crystal, case, theory, ²⁷Al nuclear quadrupole coupling constant (NQCC) [MHz], integrated spin magnetization in the atom's Voronoi volume [electrons]
2H-AlN, "Ru atom occupying an Al lattice site, charge 0, spin 1/2, about C1 symmetry, nucleus: Al with 4 N at 1.88 to 1.90 Å, 3.13 Å from the atom with the most spin", r2SCAN on HSE06 geometries, -1.68, 0.003